First-principles data

Crystal, Space group, System, Theory, Remark, Result
zinc-blende GeSi, -, "Ru-for-Ge substitution (RuGe), ordered model, charge q = 0, n_def = 1×10²⁰ cm⁻³", r2SCAN + T-matrix and Boltzmann transport, "this method missed its lab check; the real, disordered material conducts heat much less well", "κL (300 K, defect mass perturbation only) 102 W m-1 K-1; LTC at 300 K with the defect modelled solely by changes in interatomic force constants 97.5 W m-1 K-1"
4H-SiC, P63mc, "V on C's site, 4H polytype, quasi-cubic (k) C site, charge +3, V relaxed off the site, like an interstitial beside a vacancy, no free-carrier scattering, 1e20 defects/cm³, averaged over directions", PBEsol (partly with r2SCAN force constants) + T-matrix and Boltzmann transport, "the same calculation in r2SCAN missed its lab check on dopants that give free carriers; the defect's scattering is probably a little low; from a small supercell, whose images affect the defect strongly", 300 K lattice thermal conductivity with phonon MFPs boundary-limited to 20 nm 19.9 W m-1 K-1; 300 K lattice thermal conductivity with phonon MFPs boundary-limited to 100 nm 35.7 W m-1 K-1; 300 K lattice thermal conductivity with phonon MFPs boundary-limited to 1000 nm 57.6 W m-1 K-1
monoclinic HfO2, P21/c, "La-for-Hf substitution (LaHf), defects of charge -1 at 1×10²⁰ cm⁻³, no scattering by free electrons or holes, mean over crystal directions", r2SCAN + T-matrix and Boltzmann transport, this method missed its lab check on dopants that give free carriers; the defect's scattering is probably a little low; the host's anharmonic force constants fit less well than usual, 300 K lattice thermal conductivity with phonon MFPs boundary-limited to 20 nm 4.76 W m-1 K-1; 300 K lattice thermal conductivity with phonon MFPs boundary-limited to 100 nm 7.08 W m-1 K-1; 300 K lattice thermal conductivity with phonon MFPs boundary-limited to 1000 nm 9.67 W m-1 K-1
zinc-blende GaP, F-43m, "vacant Ga lattice site, net charge -3 per defect, number density 1 x 10^20/cm^3, scattering by free charge carriers excluded", r2SCAN + T-matrix and Boltzmann transport, this method missed its lab check on dopants that give free carriers; the defect's scattering is probably a little low; the change in the bonds probably reaches beyond the atoms calculated; a lower structure may have been missed; this charge state may not be the stable one, 300 K lattice thermal conductivity with phonon MFPs boundary-limited to 20 nm 5.39 W m-1 K-1; 300 K lattice thermal conductivity with phonon MFPs boundary-limited to 100 nm 10.3 W m-1 K-1; 300 K lattice thermal conductivity with phonon MFPs boundary-limited to 1000 nm 18.4 W m-1 K-1
Ga1 In1 O4 Zn1, R3m, "Sb-for-In substitution (SbIn), ordered approximant, 1e20 defects/cc, each with charge +2, excl. free-carrier scattering, directional avg.", HSE06 (partly with r2SCAN force constants) + T-matrix and Boltzmann transport, "the same calculation in r2SCAN missed its lab check on dopants that give free carriers; the defect's scattering is probably a little low; the real, disordered material conducts heat much less well", LTC at 300 K with the defect modelled solely by changes in interatomic force constants 23.0 W m-1 K-1
periclase (MgO), -, "Au-for-Mg substitution (AuMg), charge state +1, 2 unpaired electrons, free-carrier scattering neglected, defect concentration 1 × 10²⁰ cm⁻³", PBEsol (partly with r2SCAN force constants) + T-matrix and Boltzmann transport, the same calculation in r2SCAN missed its lab check on dopants that give free carriers; the defect's scattering is probably a little low; leaves out scattering by the defect's spin or reorientation, 300 K lattice thermal conductivity with phonon MFPs boundary-limited to 20 nm 16.8 W m-1 K-1; 300 K lattice thermal conductivity with phonon MFPs boundary-limited to 100 nm 25.0 W m-1 K-1; 300 K lattice thermal conductivity with phonon MFPs boundary-limited to 1000 nm 31.2 W m-1 K-1
sapphire (Al2O3), -, "P-for-O substitution (PO), net charge -1 per defect, number density 1 x 10^20/cm^3, scattering by free charge carriers excluded", PBEsol (partly with r2SCAN force constants) + T-matrix and Boltzmann transport, the same calculation in r2SCAN missed its lab check on dopants that give free carriers; the defect's scattering is probably a little low, in-plane (⊥ c) lattice thermal conductivity at 300 K 27.0 W m-1 K-1; κL ∥ c at 300 K 27.2 W m-1 K-1
cubic BAs, F-43m, "Cl on As's site, neutral, 2 unpaired electrons, 1e20 defects/cm³", HSE06 (partly with r2SCAN force constants) + T-matrix and Boltzmann transport, "the same calculation in r2SCAN missed its lab check; leaves out scattering by the defect's spin or reorientation; from a small supercell, whose images affect the defect strongly", 300 K lattice thermal conductivity with phonon MFPs boundary-limited to 20 nm 18.3 W m-1 K-1; 300 K lattice thermal conductivity with phonon MFPs boundary-limited to 100 nm 44.6 W m-1 K-1; 300 K lattice thermal conductivity with phonon MFPs boundary-limited to 1000 nm 78.8 W m-1 K-1
wurtzite GaN, P63mc, "Bi-for-Ga substitution (BiGa), direction-averaged value for charge-neutral defects", HSE06 (partly with r2SCAN force constants) + T-matrix and Boltzmann transport, "the same calculation in r2SCAN missed its lab check; rough, as it's largely extrapolated to long waves", κ_lat(300 K) at a defect concentration of 1×10²¹ cm⁻³ 21.9 W m-1 K-1
zinc-blende AlP, -, "B-for-P substitution (BP), q = -2, no scattering by free electrons or holes", PBEsol (partly with r2SCAN force constants) + T-matrix and Boltzmann transport, the same calculation in r2SCAN missed its lab check on dopants that give free carriers; the defect's scattering is probably a little low, "lattice thermal conductivity κL (300 K, 1e17 defects/cm³) 82.6 W m-1 K-1; lattice thermal conductivity at 300 K for a defect concentration of 1 × 10¹⁸ cm⁻³ 82.4 W m-1 K-1; lattice thermal conductivity at 300 K for a defect concentration of 1 × 10¹⁹ cm⁻³ 80.3 W m-1 K-1; κL at 300 K with 1 × 10²⁰ defects/cm³ 67.0 W m-1 K-1; κ_lat(300 K) at a defect concentration of 1×10²¹ cm⁻³ 36.6 W m-1 K-1"
zinc-blende InAs, F-43m, "Zr-for-In substitution (ZrIn), net charge +1 per defect, number density 1 x 10^20/cm^3, scattering by free charge carriers excluded", r2SCAN + T-matrix and Boltzmann transport, this method missed its lab check on dopants that give free carriers; the host's gap nearly or wholly closes in this functional, "κL (300 K, defect mass perturbation only) 23.3 W m-1 K-1"
2H-AlN, -, "W-for-Al substitution (WAl), defects of charge +3 at 1×10²⁰ cm⁻³, no scattering by free electrons or holes, mean over crystal directions", PBEsol (partly with r2SCAN force constants) + T-matrix and Boltzmann transport, the same calculation in r2SCAN missed its lab check on dopants that give free carriers, "κL (300 K, defect mass perturbation only) 112 W m-1 K-1"
zinc-blende GaAs, -, "N interstitial (N_i), net charge -1 per defect, number density 1 x 10^20/cm^3, scattering by free charge carriers excluded", HSE06 (partly with r2SCAN force constants) + T-matrix and Boltzmann transport, "the same calculation in r2SCAN missed its lab check on dopants that give free carriers; the defect's scattering is probably a little low; from a small supercell, whose images affect the defect strongly; rough, as an atom is too loosely held to be harmonic", phonon thermal conductivity at 300 K including only the defect's force-constant perturbation and not its mass 20.7 W m-1 K-1
zinc-blende InP, -, "Be-for-In substitution (BeIn), net charge -1 per defect, number density 1 x 10^20/cm^3, scattering by free charge carriers excluded", r2SCAN + T-matrix and Boltzmann transport, this method missed its lab check on dopants that give free carriers, "κL (300 K, defect mass perturbation only) 33.2 W m-1 K-1"
c-BN, -, "Ta-for-B substitution (TaB), net charge +2 per defect, number density 1 x 10^20/cm^3, scattering by free charge carriers excluded", HSE06 (partly with r2SCAN force constants) + T-matrix and Boltzmann transport, "the same calculation in r2SCAN missed its lab check on dopants that give free carriers; from a small supercell, whose images affect the defect strongly", "κL (300 K, defect mass perturbation only) 333 W m-1 K-1"
beta-Ga2O3, -, "Na-for-Ga substitution (NaGa), Ga_oct site, charge state -2, n_def = 1 × 10²⁰ cm⁻³, scattering by free carriers not included, isotropic average", HSE06 (partly with r2SCAN force constants) + T-matrix and Boltzmann transport, the same calculation in r2SCAN missed its lab check on dopants that give free carriers; the defect's scattering is probably a little low, 300 K lattice thermal conductivity with phonon MFPs boundary-limited to 20 nm 5.12 W m-1 K-1; 300 K lattice thermal conductivity with phonon MFPs boundary-limited to 100 nm 8.03 W m-1 K-1; 300 K lattice thermal conductivity with phonon MFPs boundary-limited to 1000 nm 12.0 W m-1 K-1
diamond cubic Si, -, "Cl interstitial (Cl_i), q = +1, no scattering by free electrons or holes", r2SCAN + T-matrix and Boltzmann transport, "this method missed its lab check on dopants that give free carriers; rough, as an atom is too loosely held to be harmonic", "lattice thermal conductivity κL (300 K, 1e17 defects/cm³) 165 W m-1 K-1; lattice thermal conductivity at 300 K for a defect concentration of 1 × 10¹⁸ cm⁻³ 163 W m-1 K-1; lattice thermal conductivity at 300 K for a defect concentration of 1 × 10¹⁹ cm⁻³ 148 W m-1 K-1; κL at 300 K with 1 × 10²⁰ defects/cm³ 96.7 W m-1 K-1; κ_lat(300 K) at a defect concentration of 1×10²¹ cm⁻³ 39.6 W m-1 K-1"
diamond (C), -, "substitutional Sb atom (SbC), charge 0, 1 unpaired e⁻, defect conc. 1E20/cm³", HSE06 (partly with r2SCAN force constants) + T-matrix and Boltzmann transport, "the same calculation in r2SCAN missed its lab check; leaves out scattering by the defect's spin or reorientation; rough, as its electronic state depends on the k-points; the force constants are rough", "κL (300 K, defect mass perturbation only) 563 W m-1 K-1; LTC at 300 K with the defect modelled solely by changes in interatomic force constants 725 W m-1 K-1"
cubic In2O3, -, "Cu-for-In substitution (CuIn), S6 In site, q = 0, 2 unpaired spins", r2SCAN + T-matrix and Boltzmann transport, this method missed its lab check; leaves out scattering by the defect's spin or reorientation, "lattice thermal conductivity κL (300 K, 1e17 defects/cm³) 13.4 W m-1 K-1; lattice thermal conductivity at 300 K for a defect concentration of 1 × 10¹⁸ cm⁻³ 13.4 W m-1 K-1; lattice thermal conductivity at 300 K for a defect concentration of 1 × 10¹⁹ cm⁻³ 13.4 W m-1 K-1; κL at 300 K with 1 × 10²⁰ defects/cm³ 12.8 W m-1 K-1; κ_lat(300 K) at a defect concentration of 1×10²¹ cm⁻³ 10.3 W m-1 K-1"
monoclinic ZrO2, P21/c, "Mg-for-Zr substitution (MgZr), charge state -2, free-carrier scattering neglected, directionally averaged", HSE06 (partly with r2SCAN force constants) + T-matrix and Boltzmann transport, the same calculation in r2SCAN missed its lab check on dopants that give free carriers; the defect's scattering is probably a little low; the host's anharmonic force constants fit less well than usual, "lattice thermal conductivity κL (300 K, 1e17 defects/cm³) 11.1 W m-1 K-1; lattice thermal conductivity at 300 K for a defect concentration of 1 × 10¹⁸ cm⁻³ 11.1 W m-1 K-1; lattice thermal conductivity at 300 K for a defect concentration of 1 × 10¹⁹ cm⁻³ 10.9 W m-1 K-1; κL at 300 K with 1 × 10²⁰ defects/cm³ 9.55 W m-1 K-1; κ_lat(300 K) at a defect concentration of 1×10²¹ cm⁻³ 5.57 W m-1 K-1"
cubic BP, -, "Mo-for-B substitution (MoB), q = +1, 2 unpaired spins, without phonon-carrier scattering", HSE06 (partly with r2SCAN force constants) + T-matrix and Boltzmann transport, "the same calculation in r2SCAN missed its lab check on dopants that give free carriers; leaves out scattering by the defect's spin or reorientation; from a small supercell, whose images affect the defect strongly", "lattice thermal conductivity κL (300 K, 1e17 defects/cm³) 530 W m-1 K-1; lattice thermal conductivity at 300 K for a defect concentration of 1 × 10¹⁸ cm⁻³ 493 W m-1 K-1; lattice thermal conductivity at 300 K for a defect concentration of 1 × 10¹⁹ cm⁻³ 346 W m-1 K-1; κL at 300 K with 1 × 10²⁰ defects/cm³ 135 W m-1 K-1"
β-Si3N4, -, "H interstitial (H_i), charge state -1, free-carrier scattering neglected, directionally averaged", PBEsol (partly with r2SCAN force constants) + T-matrix and Boltzmann transport, the same calculation in r2SCAN missed its lab check on dopants that give free carriers; the defect's scattering is probably a little low; this method makes the pure crystal's conductivity far too high, "lattice thermal conductivity κL (300 K, 1e17 defects/cm³) 163 W m-1 K-1; lattice thermal conductivity at 300 K for a defect concentration of 1 × 10¹⁸ cm⁻³ 162 W m-1 K-1; lattice thermal conductivity at 300 K for a defect concentration of 1 × 10¹⁹ cm⁻³ 154 W m-1 K-1; κL at 300 K with 1 × 10²⁰ defects/cm³ 112 W m-1 K-1; κ_lat(300 K) at a defect concentration of 1×10²¹ cm⁻³ 50.1 W m-1 K-1"